[hybrid DFT (HSE06)] GaMnTiC (P-6m2), neutral titanium vacancy defect, 32 atoms per supercell: density of states within about 0.4 eV of the Fermi level = 0.327 states/eV per atom, spin polarisation near the Fermi level = 31.21 %, net spin moment of the cell = 20 μB, largest spin moment on one atom = 3.042 μB
[r2SCAN+SOC] Ni3InSn2 (P6/mmm): density of states within about 0.4 eV of the Fermi level = 0.413 states/eV per atom
[r2SCAN+SOC] GaCuZr (F-43m), neutral copper vacancy defect, 48 atoms per supercell: density of states within about 0.4 eV of the Fermi level = 0.359 states/eV per atom
[DFT (r2SCAN)] MoMgF6 (R-3), tantalum-for-molybdenum substitution, substituted fraction x = 1/4 (remark: doubtful: the average over energy may be far from the value at the Fermi level itself, and can even change the other way): density of states within about 0.4 eV of the Fermi level = 0.335 states/eV per atom, spin polarisation near the Fermi level = 92.25 %
[hybrid DFT (HSE06)] Cu3Pd7 (C2/m), neutral oxygen interstitial defect, 30 atoms per supercell: density of states within about 0.4 eV of the Fermi level = 0.597 states/eV per atom
[DFT-LDA] Ru2SrGe2 (I4/mmm), aluminum-for-germanium substitution, substituted fraction x = 1/10: density of states within about 0.4 eV of the Fermi level = 0.543 states/eV per atom
[DFT (PBEsol)] WCoBa2O6 (Fm-3m), nitrogen-for-oxygen substitution, x_N = 8.33%: density of states within about 0.4 eV of the Fermi level = 0.369 states/eV per atom, spin polarisation near the Fermi level = -66.46 %, net spin moment of the cell = 5.695 μB, largest spin moment on one atom = 2.676 μB
[HSE03] AgAu2Mg2 (P4/mbm), neutral gold vacancy defect, 30 atoms per supercell: density of states within about 0.4 eV of the Fermi level = 0.285 states/eV per atom